DFT results

1. MgZn$_{3}$Se$_{4}$ [P-43m, no. 215], Co-on-Mg substitution, an ordered alloy: DFT-r2SCAN distance from the Co atom to its nearest neighbour, Se (charge +1) 2.40 Å, displacement of the Co atom from the lattice site (charge +1) 0.00 Å, distance from the Co atom to its nearest neighbour, Se (charge 0) 2.44 Å, displacement of the Co atom from the lattice site (charge 0) 0.00 Å, distance from the Co atom to its nearest neighbour, Se (charge -1) 2.40 Å, displacement of the Co atom from the lattice site (charge -1) 0.14 Å
2. monoclinic As2Se3 [P21/c], Co on As's site, on the 4e site with 3 Se neighbours at a mean 2.42 Å: r2SCAN+rVV10 (remark: this charge state isn't settled) distance from the Co atom to its nearest neighbour, Se (charge +1) 2.23 Å, displacement of the Co atom from the lattice site (charge +1) 0.24 Å, distance from the Co atom to its nearest neighbour, Se (charge 0) 2.30 Å, displacement of the Co atom from the lattice site (charge 0) 0.47 Å